{"compound": "cubic diamond (carbon)", "system": "In at a substitutional site (In_C), charge 0, spin 1/2, about C3v symmetry, nucleus: C with 4 C at 1.52 to 1.55 Å, 2.27 Å from the atom with the most spin, mean of 3 alike", "method": "r2SCAN on HSE06 geometries", "remark": "in a test radical the isotropic part was over 25% off the all-electron value", "¹³C isotropic hyperfine parameter a_iso [MHz]": 31.2, "axial component b of the carbon-13 hyperfine tensor (A∥ = a + 2b) [MHz]": 5.79}
{"compound": "beta-carborundum", "system": "B–B complex (B_Si–B_C), 3C polytype, charge +1, spin 1/2, about Cs symmetry, nucleus: C with 4 Si at 1.88 to 1.91 Å, 2.96 Å from the atom with the most spin, mean of 2 alike", "method": "DD-PBE0 on HSE06 geometries", "remark": "probably depends on the cell's size", "¹³C isotropic hyperfine parameter a_iso [MHz]": 4.99, "axial component b of the carbon-13 hyperfine tensor (A∥ = a + 2b) [MHz]": 4.08, "net unpaired spin inside the atomic Voronoi polyhedron [electrons]": 0.036}